Calculated properties

At the r2SCAN+rVV10 level, the ligand transfer F* + Si(CH3)4 → CH3* + SiF(CH3)3, which hands CH3 to a top Y atom (originally bonded to 8 F) on (010) YF3 (cell area 1.66 nm²) (remark: not checked against measurements) shows an adsorption energy before reaction (negative if bound) of -0.44 eV, a reaction energy (from the separated reactants to the separated products) of 1.27 eV, a reaction energy (from the separated reactants to the adsorbed products, before desorption) of 0.50 eV and a desorption energy of the gaseous product of 0.77 eV.

According to HSE06-D3(BJ)//r2SCAN+rVV10, the reaction N-H* + Sb(OEt)3 → N-Sb(OEt)2* + EtOH (first ligand exchange) on β-Si3N4(0001) with 6.0 NH2 and 6.0 NH per nm² (1.50 nm² cell) (remark: not checked against measurements) has an adsorption energy before reaction (negative if bound) of -1.16 eV, a reaction energy (from the separated reactants to the separated products) of -0.49 eV, a reaction energy (from the separated reactants to the adsorbed products, before desorption) of -1.01 eV and a desorption energy of the gaseous product of 0.52 eV.